DFT results

Formula, System, Theory, Remark, Axial ⁹¹Zr hyperfine coupling b (A∥ = a + 2b) [MHz]
baddeleyite (zirconium dioxide), "C replacing O adjacent to Ti replacing Zr, charge -1, spin 1/2, on the O site with 4 Zr at a mean 2.21 Å, about C1 symmetry, nucleus: Zr with 6 O at 2.04 to 2.32 Å and 1 C at 2.26 Å, 2.26 Å from the atom with the most spin", DD-PBE0 on HSE06 geometries, hardly checked against measurements for such a metal; this charge is never the stable one; the isotropic part lacks core polarization, -5.38